Q: What does transition-state theory on r²SCAN+rVV10 give for the etch step (*O)SiF3 + H2(g) → *OH + SiHF3(g) (H2 breaking the last Si-O back bond; once the site has reacted with 2 HF) on amorphous SiO2 with 4.1 OH per nm² (at the Si that starts bonded to F at 1.56, F at 1.57, F at 1.57 and O at 1.60 Å, whose 1.60 Å bond breaks, 1.45 nm² cell) (remark: this method missed its lab check on barriers; one patch of a glass that a learned potential made; one site of one small amorphous model; the surface is metastable, as it has a lower form)?
A: The log10 of the rate of crossing the barrier in s⁻¹ (from the gas at 1 Torr, per free site, 25 °C) is -36.3, the log10 of the rate of crossing the barrier in s⁻¹ (from the gas at 1 Torr, per free site, 250 °C) is -19.1 and the log10 of the rate of crossing the barrier in s⁻¹ (from the gas at 1 Torr, per free site, 600 °C) is -10.0.